DFT results

transition state of the gas-phase abstraction reaction between BCl<sub>3</sub> and SiCl<sub>3</sub> to give BCl<sub>2</sub> and SiCl<sub>4</sub>, S = 1/2 pathway
functional: ωB97X-D3(BJ)
interatomic distance R(B-Cl) of the cleaving bond: 2.35 Å
B–Cl Mayer BO (bond being broken): 0.37
Si···Cl separation in the nascent bond: 2.10 Å
Mayer bond order of the incipient Si···Cl bond: 0.99

the gas-phase reaction HCl + Si(O)(OSiH3)2 → SiCl(OH)(OSiH3)2, second reactant: a molecular model of a silanone, which is an Si=O; surface modeled: silica
functional: ωB97X-D3(BJ)
molar reaction entropy Δ<sub>r</sub>S at T = 298 K and p = 1 bar: -129.3 J/(mol K)
ΔZPVE from reactants to products: 14.6 kJ/mol